Computed values

[DFT (PBEsol)] V_N in the a-HfO2/TiN(111) stack (two TiN(111) electrodes, O excess of 5.2 nm⁻²), depth in electrode 3.6 Å (from interface 1), coordination 6 Ti, sheet density 8.6×10¹³ cm⁻² (remark: one site in one model; the oxide holds a little charge at the Fermi level; only its sign was checked against measurements): electron Schottky barrier shift (positive if the effective work function rises) = -0.01 eV
[LAK] nitrogen vacancy in a stack of (010)-oriented monoclinic ZrO2 between two TiN(001) electrodes, depth in electrode 4.2 Å (from interface 1), coordination 6 Ti, sheet density 9.2×10¹³ cm⁻² (remark: one site in one model; the oxide holds a little charge at the Fermi level; only its sign was checked against measurements): electron Schottky barrier shift (positive if the effective work function rises) = -0.01 eV
[r2SCAN meta-GGA] interstitial H in a stack of orthorhombic Hf0.5Zr0.5O2 between TiN(111) electrodes, 2.6 Å inside the electrode from interface 1, 6.3×10¹³ per cm² (remark: one site in one model; the oxide holds a little charge at the Fermi level; only its sign was checked against measurements): electron Schottky barrier shift (positive if the effective work function rises) = -0.01 eV